DFT results

InGaAl10As12 (indium gallium aluminum arsenide) [Amm2] by GFN1-xTB (tight binding) -> incompressibility 66 GPa
ilmenite nickel titanate [R-3] by DFT-PBEsol -> largest local spin magnetic moment μ_spin 1.538 Bohr magnetons; vs experiment: ordered moment 2.2 μB (trigonal, for Ni, 4.2 K)
Cs2Ag4Cl4IBr [Pm] by PET-OMat-S (machine-learned potential) -> formation enthalpy -1.1 eV per atom
BiSb3Se3Te3 [Cm], two-dimensional structure, thickness of 2 layers by PBEsol+D3 (remark: doubtful) -> CBM depth below vacuum 5.0 eV
TaNb2C3 (tantalum niobium carbide) [P-3m1], substitutional lead on the niobium site, site fraction 1/8 by optB88-vdW (remark: doubtful: it includes the strain energy of another functional's geometry) -> energy of substitution 7.7 eV
FeCo2B (iron cobalt boride) [Pnma] by WC -> D(E) averaged from about 0.4 eV below to about 0.4 eV above EF 0.947 states/eV per atom, spin polarization near EF -48.64 %, largest local spin magnetic moment μ_spin 2.277 Bohr magnetons
Pd2GaSb (palladium gallium antimonide) [Pmn2_1], (100) face, d_slab = 7.4 Å by DFT-r2SCAN -> electron work function 4.6 eV
hexagonal tantalum diboride, neutral boron-site vacancy, biaxially strained by +0.75% in the (0001) plane, supercell of 24 atoms, boron-rich by DFT-r2SCAN (remark: doubtful: it includes the strain energy of another functional's geometry) -> formation energy -0.4 eV